Computed values

Within HSE06 hybrid DFT, C24H24N6O8S2Zn [P-1, #2] is found to have a calculated smallest valence-to-conduction band separation at the same k-point of 2.83 eV and a calculated E_g (with SOC) of 2.73 eV. Co3Cs2F12Rh [C2/m, #12] was studied in HSE06 hybrid DFT, where its calculated smallest valence-to-conduction band separation at the same k-point equals 1.25 eV. Within GW (G0W0@r2SCAN), Ga2GeMgN4 [I-42m, #121] is found to have a calculated smallest valence-to-conduction band separation at the same k-point of 3.79 eV, a Z factor at the valence band edge of 0.78, a quasiparticle renormalization factor Z at the CBM of 0.82, a calculated E_g (with SOC) of 3.79 eV and a calculated min. direct gap (incl. SOC) of 3.79 eV. Within HSE06 hybrid DFT, BaSrAsI [R3m] is found to have a calculated smallest valence-to-conduction band separation at the same k-point of 2.03 eV, a calculated E_g (with SOC) of 1.88 eV and a calculated min. direct gap (incl. SOC) of 1.99 eV. NdBi2O4Cl [P4/mmm] was studied in HSE06 hybrid DFT (remark: 4f levels left out), where its calculated smallest valence-to-conduction band separation at the same k-point equals 2.71 eV, its calculated E_g (with SOC) equals 2.10 eV and its calculated min. direct gap (incl. SOC) equals 2.58 eV. C2H5LiO2 [Pbca, #61] was studied in HSE06 hybrid DFT, where its calculated smallest valence-to-conduction band separation at the same k-point equals 6.79 eV and its calculated E_g (with SOC) equals 6.69 eV. Within HSE06 hybrid DFT, Br6Cs2KYb [Fm-3m, #225] is found to have a calculated smallest valence-to-conduction band separation at the same k-point of 2.83 eV. O4TiV2 [Fd-3m, #227] was studied in GW (G0W0@r2SCAN), where its calculated smallest valence-to-conduction band separation at the same k-point equals 1.44 eV, its calculated E_g (with SOC) equals 1.38 eV, its Z factor at the valence band edge equals 0.63 and its quasiparticle renormalization factor Z at the CBM equals 0.64. witherite (BaCO3) [Pnma] was studied in r2SCAN meta-GGA, where its calculated smallest valence-to-conduction band separation at the same k-point equals 5.00 eV. K3La3Se8U [R-3m, #166] was studied in HSE06 hybrid DFT, where its calculated smallest valence-to-conduction band separation at the same k-point equals 2.72 eV. Within HSE06 hybrid DFT, Br6CeMgNa [P-31c, #163] is found to have a calculated smallest valence-to-conduction band separation at the same k-point of 4.83 eV. Within HSE06 hybrid DFT, Ag2CeCl8Na [P2/m, #10] is found to have a calculated smallest valence-to-conduction band separation at the same k-point of 0.47 eV. AsCa2N3 [Cmce, #64] was studied in HSE06 hybrid DFT, where its calculated smallest valence-to-conduction band separation at the same k-point equals 4.02 eV and its calculated E_g (with SOC) equals 4.02 eV. Br6NaPu [R-3, #148] was studied in HSE06 hybrid DFT, where its calculated smallest valence-to-conduction band separation at the same k-point equals 1.45 eV. Br8HgSr3 [R-3m, #166] was studied in r2SCAN+rVV10, where its calculated smallest valence-to-conduction band separation at the same k-point equals 2.07 eV and its calculated E_g (with SOC) equals 2.00 eV. Ge2MnNa4Se6 [C2, #5] was studied in HSE06 hybrid DFT, where its calculated smallest valence-to-conduction band separation at the same k-point equals 2.74 eV. Within HSE06 hybrid DFT, AgNa2NbS4 [I-42m, #121] is found to have a calculated smallest valence-to-conduction band separation at the same k-point of 2.25 eV and a calculated E_g (with SOC) of 2.23 eV. Within HSE06 hybrid DFT, ordered Cs1.5K0.5MoS4 [P-3m1, #164] is found to have a calculated smallest valence-to-conduction band separation at the same k-point of 2.62 eV and a calculated E_g (with SOC) of 2.57 eV. Within r2SCAN meta-GGA, YZnSbO [P4/nmm] is found to have a calculated smallest valence-to-conduction band separation at the same k-point of 0.82 eV and a calculated E_g (with SOC) of 0.35 eV. Within HSE06 hybrid DFT, In2Te4V [P-3m1, #164] is found to have a calculated smallest valence-to-conduction band separation at the same k-point of 1.13 eV and a calculated E_g (with SOC) of 1.12 eV. Within HSE06 hybrid DFT, Ba2FeO6Y [Fm-3m, #225] is found to have a calculated smallest valence-to-conduction band separation at the same k-point of 1.99 eV. Within HSE06 hybrid DFT, GeHgO6Te [P312, #149] is found to have a calculated smallest valence-to-conduction band separation at the same k-point of 3.19 eV, a calculated E_g (with SOC) of 2.29 eV and a calculated min. direct gap (incl. SOC) of 3.13 eV. LiAg3Ru2O6 [C2/m] was studied in HSE06 hybrid DFT, where its calculated smallest valence-to-conduction band separation at the same k-point equals 1.43 eV. Within r2SCAN+rVV10, LiTlZnBr4 [P21/m] is found to have a calculated smallest valence-to-conduction band separation at the same k-point of 4.04 eV and a calculated E_g (with SOC) of 3.69 eV.